DFT results

| Formula | Symmetry | Case | Method | Remark | Result |
|---|---|---|---|---|---|
| RhCu4Al5 | - | film with its surfaces parallel to the (110) planes, ~9 Å slab cut parallel to {310} of the cubic parent structure, with Co occupying the outermost Cu sites | DFT (PBEsol) | - | density of states N(E) averaged over approximately E_F ± 0.2 eV 0.479 states/eV per atom; spin polarization around the Fermi energy -0.73 % |
| Y2MnGa3 | No. 194 | (10-10) surface plane, 14.3 Å thick film | DFT (PBEsol) | - | density of states N(E) averaged over approximately E_F ± 0.2 eV 0.708 states/eV per atom; spin polarization around the Fermi energy -17.07 %; largest local magnetic moment (spin contribution) 3.032 Bohr magnetons |
| YSc4 | No. 139 | (110) surface plane, 9.3 Å thick film | DFT (LDA) | doubtful: it includes the strain energy of another functional's geometry | surface energy 1.15 J/m^2 |
| Ca3N | P63/mcm | neutral N vacancy, 24-atom cell, Ca-rich | DFT (PBEsol) | - | defect formation enthalpy ΔH_f 0.15 eV |
| Hf3S3Se2Te | P3m1 | neutral Hf vacancy (next to 3 S), 36-atom cell | DFT (LDA) | - | density of states N(E) averaged over approximately E_F ± 0.4 eV 0.158 states/eV per atom |
| RhIn5 | I4/mcm | neutral In vacancy (9-fold site), 24-atom cell, In-rich | hybrid DFT (HSE06) | doubtful: it includes the strain energy of another functional's geometry | defect formation enthalpy ΔH_f 0.30 eV |
| MgLa3Al2 | P4/mmm | - | hybrid DFT (HSE06) | - | density of states N(E) averaged over approximately E_F ± 0.4 eV 0.547 states/eV per atom |
| Fe3Al2Si3 | No. 2 | Pd_{Fe} (8-fold site), 1-in-12 replacement | DFT (r2SCAN) | - | substitution energy 0.48 eV |
| Ba2SO5 | C2 | - | DFT (r2SCAN) | - | calculated band-gap energy 2.06 eV |
| Cr4CoGaS8 | No. 216 | P_{S} (next to 1 Co and 3 Cr), 1-in-32 replacement | HSE12s | doubtful: the cells may be in different spin or electronic states, so their differences needn't come from the stated change | total magnetic moment per cell 59 Bohr magnetons |
| Ga4AlN5 | Imm2 | B substituting for Ga (site 2 of 2), 12.5% B | hybrid DFT (HSE06) | - | a 3.103 Å; cell length b 15.52 Å; lattice parameter c 4.366 Å; mean dopant–neighbour distance over the 4 closest atoms 1.646 Å; per-atom volume change ΔV/V_0 -5.897 % |
| Sc4Ag2ZnAl | No. 166 | neutral Ag_{Zn}, calculated in a cell of 32 atoms | r²SCAN+SOC | - | density of states N(E) averaged over approximately E_F ± 0.4 eV 0.795 states/eV per atom |